Calculated properties

Formula & Symmetry & System & Theory & Net magnetic moment [μB per atom] & lab value \\
\hline
GaFeBi₂O₆ & R3 & - & revPBE & 0.50 & - \\
O3-potassium chromium disulfide & - & spins alternating (10-11) planes & WC & 0.00 & - \\
CrFeBaF₇ & C2/c & - & r2SCAN & 0.00 & - \\
Ta3VS7Se & P3m1 & - & PBE+D3(BJ) & 0.07 & - \\
Mn4HgPb & P-6m2 & +1.2% biaxial strain in the (10-10) plane & WC & 0.03 & - \\
TiVSe2Te2 & - & sheet, -1% biaxial strain in its plane & PBE & 0.21 & - \\
rutile iron(II) fluoride & - & - & PBEsol+U & 0.00 & FeF2 (amorphous): saturation moment per atom 1.3 μB (film, approximate; saturated at high field, below 21 K, magnetization) \\
CuNa₂Ge₂O₆ & P2₁/c & - & PBE+U+D3(BJ) & 0.09 & - \\
ZrCoLa₂O₆ & P4/mmm & - & TPSS & 0.09 & - \\
AgCo & P3m1 & - & revTPSS & 0.85 & - \\
Mo3Fe3Sn2 & Amm2 & - & AM05 & 0.88 & - \\
MnB₄ (manganese tetraboride) & Pnnm & spins alternating (001) planes & PBE & 0.00 & - \\
VAl3O6 & R3 & +1% biaxial strain in the (0001) plane & PBE & 0.20 & - \\
LiFeS2 & C2/m & +1.5% biaxial strain in the (001) plane & PBEsol & 0.00 & - \\
Fe₂BiInO₆ & R3 & - & revTPSS & 0.00 & - \\
MnI₂ (manganese iodide) & C2/m & - & SCAN & 0.00 & - \\